Simulation summary

| formula | symmetry | system | functional | remark | result |
|---|---|---|---|---|---|
| MnGa2S4 | I-4 | - | r2SCAN | - | lowest E_f (antisite pair) 0.40 eV |
| ErIrP | Pnma | - | r2SCAN | 4f moments left out | magnetic moment 0.00 μB per atom |
| L12 Pt3Cu(111) | - | - | r²SCAN+rVV10 | - | surface energy σ 2.05 J m⁻² |
| CsPrSe2 | R-3m | - | r²SCAN+rVV10 | 4f levels left out | calculated minimum vertical gap between the valence and conduction bands 2.57 eV |
| Ca4Cu3Al | Pmm2 | - | r2SCAN | - | bulk modulus B 38 GPa |
| CaPt5(11-21) | P6/mmm | - | r2SCAN | - | work function Φ 4.88 eV |
| maricite-type AgMnVO4 | - | neutral Mn vacancy (Vac_Mn) | r²SCAN+U | - | change in total supercell magnetisation on introducing a vacancy 3 μ_B |
| ErPtSn | P-62m | neutral Sn vacancy (VSn), μ_Sn at the Sn-rich limit | r2SCAN | - | formation energy 2.32 eV |
| La3AlGe | Pmc21 | - | r2SCAN | - | largest atomic magnetic moment 0.09 μ_B; saturation magnetization 0.00 T; Fermi-level spin polarization magnitude 4 %; ferromagnetic stabilization energy relative to the lowest competing magnetic order 4 meV per magnetic atom |
| CaYCu3 | Cmcm | - | r2SCAN | - | calculated energy band gap 0.00 eV |
| Hf3C2N(10-13) | P-3m1 | - | r²SCAN+rVV10 | - | work function Φ 3.50 eV |
| ScIn3Al8Sb12(-411) | P1 | - | r2SCAN | - | surface energy σ 0.58 J m⁻² |